PdPt17S36 in No. 10 by r2SCAN+rVV10 -> formation energy -0.43 eV/atom
Na6Ca(SO4)4 in No. 2 by r2SCAN+rVV10 -> net magnetization 0.00 Bohr magnetons per atom
Ruddlesden-Popper Sr3Fe2O6 by r2SCAN+U, at 300 K with vibrations -> r2SCAN+U volume at 300 K including vibrational effects 14.03 Å³/atom
Ba2PtZrO6 in No. 225 by HSE06 hybrid DFT -> calculated Eg 3.36 eV